First-principles data

compound  symmetry  case  method  remark  result
TiCl4(g) + 3 SiH3N(CH3)2(g) → TiSi(s) + 3 CH3NCH2(g) + 2 SiCl2(g) + 6 H2(g)  -  -  ωB97M-V with measured sublimation enthalpies and rev-vdW-DF2's formation energy of the solid  this method missed its lab check  ΔH_rxn(298 K) 5.93 eV
amorphous In-Zn mixed oxide with a molar In-to-Zn ratio of 2:1  -  In atom (with a share of the trapped electrons; neighbours O at 2.19, 2.20, 2.21 and 2.21 Å; nearest metal Zn at 2.62 Å; 3.95 Å from the defect) at interstitial H (charge -1; as a hydroxyl; nearest metals Zn at 2.5 Å, In at 2.6 Å, In at 2.6 Å, Zn at 2.7 Å and In at 2.9 Å)  LAK on r2SCAN geometries  such values missed their lab check, which had only other elements; a learned potential made the glass; it may ionize in a larger cell; metals trap two of the electrons, and in HSE06 such forms are almost never as stable as charge +1; includes a lasting rearrangement of the glass  C_Q(¹¹⁵In) -111 MHz; η (EFG) 0.24
product-side complex on the gas-phase ligand-exchange pathway from GaF3 + GeH4 to GaHF2 + GeH3F  -  in the singlet electronic state  PBE0-D3(BJ)//ωB97X-D3(BJ)  not checked against measurements  H(298 K) − ΣH(free reactants, 298 K) -69.2 kJ mol⁻¹
amorphous In-Ga-Zn-O (In:Ga:Zn = 1:4:1)  -  O atom (bonded to 1 In and 2 Ga at 1.82 to 2.11 Å), melt-quench model no. 5, without defects  DFT (r2SCAN)  such values missed their lab check; a learned potential made the glass  ¹⁷O QCC (C_Q) 4.82 MHz; η (EFG) 0.85
BN (boron nitride)  F-43m  iridium substitutional on boron (IrB)  r2SCAN with HSE06 band edges  -  maximum stable charge state 2 e
amorphous SiO2 with 4.1 F/nm²  -  ligand transfer F* + In(CH3)3 → CH3* + InF(CH3)2, which hands CH3 to a top Si atom (originally bonded to 3 O and 1 F), surface unit cell of 1.45 nm²  transition-state theory on r2SCAN+rVV10  this method missed its lab check on barriers; one patch of a glass that a learned potential made; the surface is metastable, as it has a lower form  log10 of the gas-surface reaction rate per open site in s⁻¹ at 1 Torr and 150 °C, gas phase as the initial state -8.4; log10 of the gas-surface reaction rate per open site in s⁻¹ at 1 Torr and 250 °C, gas phase as the initial state -6.8; log10 of the gas-surface reaction rate per open site in s⁻¹ at 1 Torr and 350 °C, gas phase as the initial state -5.8; log10 of the unimolecular rate constant in s⁻¹ at 150 °C, adsorbed state to transition state -4.2; log10 of the unimolecular rate constant in s⁻¹ at 250 °C, adsorbed state to transition state -1.3; log10 of the unimolecular rate constant in s⁻¹ at 350 °C, adsorbed state to transition state 0.7
gas-phase reaction AlH(C2H5)2 + H2 → AlH2(C2H5) + C2H6  -  -  ωB97X-D3(BJ)  -  length of the reacting Al–C bond in the first reactant 1.96 Å; Mayer bond order of the first reactant's reacting aluminum–carbon bond 1.03; Al partial charge in the first reactant (Hirshfeld scheme) 0.54 e; hydrogen-hydrogen internuclear separation in the reacting bond of the second reactant 0.76 Å; Mayer bond order of the reacting H–H bond in the second reactant 1.00
monoclinic hafnium oxide  -  scandium substitutional on hafnium (ScHf), charge +1, spin 1, about C1 symmetry, nucleus: O with 3 Hf at 2.05 to 2.20 Å, 4.03 Å from the atom with the most spin  hybrid DFT (HSE06)  a lower, rearranged state exists  ¹⁷O hyperfine coupling (A_xx + A_yy + A_zz)/3 -9.63 MHz; ¹⁷O dipolar hyperfine coupling T (A∥ = a_iso + 2T) -8.62 MHz; ¹⁷O C_Q -2.14 MHz; quadrupole asymmetry parameter 0.77; Voronoi spin population of the atom 0.100 electrons; s contribution to the site's PAW-sphere spin magnetisation 0.003 electrons
amorphous In-Ga-Zn-O (In:Ga:Zn = 2:3:1)  -  Ga atom (bonded to 5 O at 1.84 to 2.29 Å) (the lower in coupling of 2 such), melt-quench model no. 7, without defects  DFT (r2SCAN)  such values missed their lab check; a learned potential made the glass  ⁷¹Ga NMR quadrupolar coupling parameter C_Q -26.8 MHz; η (EFG) 0.71
C (carbon)  Fd-3m  substitutional calcium impurity (CaC), uncharged defects at 1E20/cm3, 300 K, relaxation-time approx.  PBEsol (partly with r2SCAN force constants) + T-matrix and Boltzmann transport  the same calculation in r2SCAN missed its lab check; rough, as its electronic state depends on the k-points; the force constants are rough; sensitive to a small gap between the defect's levels  phonon frequency at 50% cumulative lattice thermal conductivity 5.4 THz; phonon mean free path at 50% cumulative thermal conductivity 410 nm
reaction Ru(C6H6)(chd)* → Ru(chd)* + C6H6* on Ru(10-15)  -  chd: 1,3-cyclohexadiene  r2SCAN+rVV10//rev-vdW-DF2  the same calculation in rev-vdW-DF2 missed its lab check; an adsorbate's ring lies on the surface, and has nearly left its metal; no saddle, as the path falls straight to the products  proposed-path barrier height above the adsorbed initial state 0.22 eV
monoclinic (P21/c) ZrO2 with Ga on 6.25% of the cation sites and compensating vacancies on 1.56% of the O sites  -  clamped to the polar phase's (001) plane at +2% biaxial strain, in its own lowest orientation, one quasi-random Zr30Ga2O63 cell  DFT (PBEsol)  not checked against measurements  total energy difference with respect to the Pca2_1 ferroelectric film -74.1 meV per formula unit